Crystal; Space group; Theory; Formation energy per atom [eV/atom]
FeCuCl4; #65; GGA-PBE; -0.71